Computed values

formula & space group & case & functional & remark & result \\
\hline
the gas-phase reaction Nb(NEtMe)5 → NbH(NEtMe)4 + MeN=CHMe & - & - & r2SCAN-D4//PBE0-D3(BJ) & not checked against measurements & ΔH_rxn at 298 K 130.5 kJ/mol \\
amorphous indium gallium zinc oxide with an atomic ratio of In:Ga:Zn = 5:1:6 & - & O atom (bonded to 2 In and 1 Zn; 2.49 Å from the defect) at an O vacancy holding one H (charge +1; as H on metal; the missing O was bonded to 3 In; nearest metals In at 2.1 Å, In at 2.3 Å, In at 2.6 Å, In at 2.9 Å and In at 3.3 Å) & DFT (r2SCAN) & not checked against measurements; a learned potential made the glass; without the cell's charged background, about 0.2 eV higher per unit of positive charge; with the core hole its sign may differ & O 1s BE shift (initial state only) vs. mean O BE of the defect-free film -0.27 eV; ΔE_B(O 1s, initial state) with respect to the same site in the defect-free cell 0.20 eV \\
zinc-blende AlAs & - & manganese at the aluminum position & r2SCAN with HSE06 band edges & such peaks were too low in GaN; this method missed its lab check on levels & emission peak energy for radiative electron capture in charge state 0 1.21 eV \\
amorphous Ta2O5 with 4.7 OH per nm², carrying the product of O-H* + Ru(EtCp)2 → O-Ru(EtCp)* + EtCpH & - & reaction Ru(EtCp)* + H2 → RuH* + EtCpH, 1.27 nm² cell, gas at 10 Pa & transition-state theory on HSE06-D3(BJ)//r2SCAN+rVV10 & not checked against measurements; a lower path may exist; one patch of a glass that a learned potential made; the adsorbed molecule has a nearly broken bond; the saddle covers only part of the step; the slab has a lower form; with estimated vibrations & log10 k_fwd (k_fwd in s⁻¹, adsorbed reactant) at 250 °C -1.6 \\
amorphous SiO2 film surface with an areal OH density of 4.1/nm² & - & tricarbonyl(2,3-dimethylbutadiene)ruthenium adsorbed on a full inhibitor layer of butylphosphonic acid (bound by BuPO3H2 + OH* → PC4H10O3* + H2O; 3.4 per nm²), 1.45 nm² cell, gas at 10 Pa & transition-state theory on rev-vdW-DF2//r2SCAN+rVV10 & not checked against measurements; one patch of a glass that a learned potential made; the slab has a lower form; with estimated vibrations & base-10 logarithm of the equilibrium fractional coverage of the intact adsorbate at 250 °C, without reactions -9.9 \\
vacuum-separated HfO2 (112) slab containing 8 cation planes and constructed from the tetragonal structure (space group P42/nmc) & - & indexed on a 3.6 × 3.6 × 5.2 Å cell, with 1 × (O replaced by NH) on each face per 36 Å² cell & PBEsol on r2SCAN+rVV10 geometries & not checked against measurements & energy of the parent bulk crystal relative to the bulk monoclinic (P21/c) phase 134.8 meV per cation \\
V2N & P-31m & vacancy-mediated cobalt diffusion, on V's site, paired with a vacancy of V & HSE06 on r2SCAN geometries & a hybrid on so coarse a k-mesh is unreliable in a metal & μ(Co) in the lowest-energy state 1.82 μB \\
the reaction SiClI2* → SiClI* + I* on Ru/Si-terminated CsCl-type RuSi(110) & - & - & optB88-vdW//rev-vdW-DF2 & the same calculation in rev-vdW-DF2 missed its lab check & transition-state energy relative to the adsorbed reactant 0.48 eV \\
gas-phase electron-impact dissociative ionization e + IrCl2Br2 → IrCl2Br⁺ + Br + 2e & - & - & ωB97M-V//ωB97X-D3(BJ) & not checked against measurements; a ground state's spin is unsure & thermochemical threshold E_th(0 K) 11.18 eV \\
free pair of neutral vanadium and hafnium atoms & - & lowest electronic state found, spin-unrestricted & scalar-relativistic LDA & unlike r2SCAN's & difference between the numbers of majority- and minority-spin electrons at 1.5 Å 3 \\
Si(100)-(2×1), with one OH and one H on each dimer, and every OH on the same side of the row & - & recoil ejection of H from the surface, kick along the outward normal to the H atom, which has 1 H-O bond to the surface and is outermost, 1.18 nm² cell at 0 K, one trajectory after a recoil of 5.482 eV & r2SCAN molecular dynamics & - & ΔPE at 1.75 fs 1.64 eV; ΔPE at 4.09 fs 3.66 eV; ΔPE at 8.78 fs 4.52 eV; ΔPE at 16.12 fs 4.48 eV; ΔPE at 24.48 fs 4.54 eV \\
polar orthorhombic (Pca21) HfO2 with Ca on 3.12% of the cation sites and compensating vacancies on 1.56% of the O sites & - & (111) film at +1% biaxial strain, one quasi-random Hf31CaO63 cell, uniform polarization reversal through the tetragonal structure & HSE06 on r2SCAN+rVV10 geometries & not checked against measurements; the tetragonal structure is no minimum here, so the path may pass by others & energy barrier for polarization reversal 60.2 meV per formula unit \\
intermediate in the aqueous cleavage of the Ga-P bond of Ga(OH)2(H2O)-PH2 (a cluster model of GaP) by acid hydrolysis with H3O⁺ & - & 6 further explicit waters, etchant at 1 mol/L, hydrolysis; at this point: with the bond whole and no new group other than water on the metal & B3LYP-D4/C-PCM & - & Ga–P distance to the leaving group 2.712 Å \\
gas-phase negative ion formation via e⁻ + B(O)H → BH + O⁻ & - & - & PBE0-D3(BJ)//ωB97X-D3(BJ) & not checked against measurements & thermochemical threshold E_th(0 K) 8.24 eV \\
BH2F* on Mo(110) & - & - & detailed balance with unit sticking on r2SCAN+rVV10//rev-vdW-DF2 & the same calculation in rev-vdW-DF2 missed its lab check on binding energies & log10(k_des/s⁻¹) at 200 °C -7.2; log10(k_des/s⁻¹) at 300 °C -3.1; log10(k_des/s⁻¹) at 400 °C -0.1 \\
free pair of neutral lithium and fluorine atoms & - & lowest electronic state found, head-on collision, by centre-of-mass energy & scalar-relativistic ωB97M-V & not checked against measurements & distance of closest approach r_0 at E = 1000 eV 0.1642 Å; distance of closest approach r_0 at E = 3000 eV 0.0810 Å \\